Simulation summary

| formula | symmetry | theory | remark | E$_{f}$ [eV per atom] |
|---|---|---|---|---|
| Al$_{3}$RuNb$_{2}$ | #194 | rev-vdW-DF2 | doubtful: it includes the strain energy of another functional's geometry | -0.46 |
| yttrium orthoscandate | #74 | SCAN+rVV10 | - | -3.92 |
| InGa$_{3}$ScN$_{5}$ | #44 | r2SCAN | - | -0.46 |
| HfZrSn2S8 | C2/m | HSE06+D3(BJ) | - | -1.19 |
| In$_{3}$CuPd$_{4}$ | #123 | r²SCAN+SOC | - | -0.47 |
| ScIn$_{3}$O$_{6}$ | #148 | MACE-MPA-0 (machine-learned potential) | - | -2.19 |
| MgGa5 | P-62m | r2SCAN | - | 0.06 |
| ScVO4 | Cmcm | PBEsol | - | -2.96 |
| KLi2CuO2 | I4/mmm | RPA@r²SCAN | - | -1.44 |
| CoVSi | #216 | MS2 | - | -0.45 |
| CuAuZn$_{2}$ | #123 | OFR2 | doubtful: it includes the strain energy of another functional's geometry | -0.14 |
| Ti$_{3}$C | #71 | LDA | doubtful: it includes the strain energy of another functional's geometry | -0.42 |